DFT results

* CaBe₂Te₂ (R-3m, no. 166): r2SCAN+rVV10 formation energy from the elements -0.50 eV/atom
* Li₂MgAl₂₀ (I4/mmm, no. 139): r2SCAN meta-GGA formation energy from the elements -0.01 eV/atom
* K2Ir5In2Sn8 (P-3m1): r2SCAN+rVV10 formation energy from the elements -0.26 eV/atom
* Li₁₁(PO₄)₄ (P2₁/m, no. 11): r2SCAN meta-GGA formation energy from the elements -2.50 eV/atom
* K8Sr8PbSn7HCl38F (P1): r2SCAN meta-GGA formation energy from the elements -2.06 eV/atom
* MgAl₂Si₁₀O₂₄ (P1, no. 1): r2SCAN meta-GGA formation energy from the elements -2.98 eV/atom
* magnesium carbonate (Pnma, no. 62): r2SCAN+rVV10 formation energy from the elements -2.22 eV/atom [lab value: MgCO3 (R-3c): formation enthalpy = -1095.8 kJ/mol (298 K)]
* Ir2SiTe3 (P21): r2SCAN+rVV10 formation energy from the elements -0.39 eV/atom
* CsLa₂₄O₃₆ (C2/m, no. 12): r2SCAN meta-GGA formation energy from the elements -3.56 eV/atom
* CaZr₄O₄ (P2/m, no. 10): r2SCAN meta-GGA formation energy from the elements -2.50 eV/atom
* tantalum hemicarbide (R-3m, no. 166): r2SCAN meta-GGA formation energy from the elements -0.66 eV/atom [lab value: Ta2C (P-3m1): formation enthalpy = -203 kJ/mol (298 K)]
* W₂TeS₃ (P6₃/mmc, no. 194): r2SCAN+rVV10 formation energy from the elements -0.69 eV/atom